Computed values

Q: What does r2SCAN+rVV10 give for lone lithium atom on a free-standing one-layer 1H-MoS2 membrane with one missing S atom in the top face (adsorption site on approach from below) (remark: this method missed its lab check)?
A: The Δz from the sheet mid-plane (positive upward) is -3.03 Å.

Task: estimate the r2SCAN+rVV10 result for one Cu atom on free-standing monolayer 1H-MoSe2 with a vacancy of one Mo and three of its Se neighbours (cut from the upper face) (where it lands from above) (remark: this method missed its lab check).
Answer: Δz from the sheet mid-plane (positive upward) -0.20 Å